crystal	symmetry	case	functional	remark	result
Cr₂NiB₂	Immm, #71	-	hybrid DFT (HSE06)	doubtful: it includes the strain energy of another functional's geometry	ΔH_f 0.07 eV/atom
Zr2AsN	P4/mmm	-	r²SCAN+D3(BJ)-ATM	-	density of states N(E) averaged over approximately E_F ± 0.4 eV 0.439 states/eV per atom
Ti₅In₂Sn (100)	I4/mmm, #139	film thickness 10.3 Å	DFT (LDA)	doubtful: it includes the strain energy of another functional's geometry	γ_surf 1.69 J/m²
K4Au7Ge2	R-3m	-	DFT (LDA)	-	density of states N(E) averaged over approximately E_F ± 0.4 eV 0.249 states/eV per atom